Simulation summary

Li substituting for Zn in Mg2Cu3Zn [P63/mmc] (1 in 6) was studied in DFT (PBEsol), where its substitutional energy equals 0.46 eV.
An antimony atom occupying a tin lattice site in orthorhombic intermetallic La5AuSn2 [No. 55] (sublattice concentration 1/8) was studied in hybrid DFT (HSE06), where its substitutional energy equals -0.85 eV.
Within PET-OMAD-S (machine-learned potential), Ta substituting for Hf (site 1 of 3) in Hf5N4 [R-3m] (1 in 20) is found to have a substitutional energy of 1.63 eV.
Si substituting for Ge (8-fold site) in Ca5Ge3 [I4/mcm] (1 in 12) was studied in MS-PBEl (remark: doubtful: it includes the strain energy of another functional's geometry), where its substitutional energy equals 0.51 eV.
A nickel atom occupying a palladium lattice site in cubic intermetallic BaCa3Pd [No. 221] (sublattice concentration 1/8) was studied in hybrid DFT (HSE06), where its substitutional energy equals 1.65 eV.
Within r2SCAN+SOC, a hafnium atom occupying a tantalum lattice site (next to 6 N) in orthorhombic Ta2Nb4CN5 [No. 25] (sublattice concentration 1/8) (remark: doubtful: it includes the strain energy of another functional's geometry) is found to have a substitutional energy of -0.23 eV.
Within DFT (PBEsol), an yttrium atom occupying a barium lattice site in laurionite-type BaHOI (sublattice concentration 1/8) is found to have a substitutional energy of 1.70 eV.
Within rVV10, a lead atom occupying a tin lattice site in trigonal TaSn2S4Se2 [No. 164] (sublattice concentration 1/8) is found to have a substitutional energy of 1.19 eV.
A nitrogen atom occupying a sulfur lattice site (site 2 of 4) in triclinic MnSb2S4 [No. 2] (sublattice concentration 1/16) was studied in DFT (LDA) (remark: not the ground state; doubtful: it includes the strain energy of another functional's geometry), where its substitutional energy equals 1.16 eV.
Si substituting for Al in purple plague (AuAl2) [Fm-3m] (1 in 16) was studied in rSCAN (remark: doubtful: it includes the strain energy of another functional's geometry), where its substitutional energy equals 0.96 eV.
Within hybrid DFT (HSE06), S substituting for As in B3As2Sb [I-4m2] (1 in 10) (remark: doubtful: it includes the strain energy of another functional's geometry) is found to have a substitutional energy of 2.09 eV.
Within AM05, a lead atom occupying a silicon lattice site in CaIrO3-type magnesium metasilicate (sublattice concentration 1/6) (remark: doubtful: it includes the strain energy of another functional's geometry) is found to have a substitutional energy of 7.86 eV.
Within DFT (r2SCAN), a magnesium atom occupying a zinc lattice site in chalcopyrite zinc silicon arsenide (sublattice concentration 1/10) is found to have a substitutional energy of -0.44 eV.
A silver atom occupying an indium lattice site in chalcopyrite copper indium sulfide [No. 122] (sublattice concentration 1/8) was studied in SevenNet-0+D3(BJ) (machine-learned potential), where its substitutional energy equals 1.61 eV.
A nitrogen atom occupying a carbon lattice site in tetragonal yttrium ruthenium zinc carbide (YRu2Zn2C) [No. 123] (sublattice concentration 1/4) was studied in DFT (r2SCAN), where its substitutional energy equals -0.40 eV.
A platinum atom occupying an iron lattice site in tetragonal iron trigallide [No. 136] (sublattice concentration 1/8) was studied in SevenNet-l3i5 (machine-learned potential), where its substitutional energy equals -0.69 eV.